{"compound": "single Mo adatom on a coherently strained W bilayer on a substrate of Ru(0001)", "method": "r²SCAN+rVV10", "remark": "this method missed its lab check on metal adatoms; probably depends on the cell's size; the added element's arrangement is assumed", "adsorption energy relative to the free atom (negative = bound) [eV]": -4.999}
{"compound": "single tungsten adatom on tungsten (110) with silver on a quarter of the top-layer lattice sites", "method": "r²SCAN+rVV10", "remark": "this method missed its lab check on metal adatoms; the added element's arrangement is assumed", "adsorption energy relative to the free atom (negative = bound) [eV]": -6.932}
{"compound": "one In adatom on Cl/Si(100)-(2×1) with Cl–Si–Si–Cl dimers", "method": "rev-vdW-DF2", "remark": "the same calculation in r2SCAN+rVV10 missed its lab check on metal adatoms", "adsorption energy relative to the free atom (negative = bound) [eV]": -1.742}
{"compound": "a single Cr adatom on monolayer 1T-PtSe2", "method": "HSE06+D3(BJ)//r²SCAN+rVV10", "remark": "the same calculation in r2SCAN+rVV10 missed its lab check on metal adatoms; the program warned about an electronic state; may depend on the cell and k-mesh", "adsorption energy relative to the free atom (negative = bound) [eV]": -1.572}
{"compound": "Nb monomer on Pt(111)", "method": "RPBE", "remark": "the same calculation in r2SCAN+rVV10 missed its lab check on metal adatoms", "adsorption energy relative to the free atom (negative = bound) [eV]": -6.525}
{"compound": "Zr monomer on Ir(111)", "method": "RPBE", "remark": "the same calculation in r2SCAN+rVV10 missed its lab check on metal adatoms", "adsorption energy relative to the free atom (negative = bound) [eV]": -7.131}
{"compound": "a single Sn adatom on monolayer MoTe2", "method": "GGA-PBEsol", "remark": "the same calculation in r2SCAN+rVV10 missed its lab check on metal adatoms; functionals disagree on its spin", "adsorption energy relative to the free atom (negative = bound) [eV]": -1.275}
{"compound": "single Ag adatom on 3%-biaxially-tensile-strained monolayer WSe2", "method": "rev-vdW-DF2", "remark": "the same calculation in r2SCAN+rVV10 missed its lab check on metal adatoms", "adsorption energy relative to the free atom (negative = bound) [eV]": -0.608}
{"compound": "one Au atom adsorbed on the Cu(111) slab with an applied equibiaxial tensile strain of 3%", "method": "GGA-PBEsol", "remark": "the same calculation in r2SCAN+rVV10 missed its lab check on metal adatoms", "adsorption energy relative to the free atom (negative = bound) [eV]": -3.365}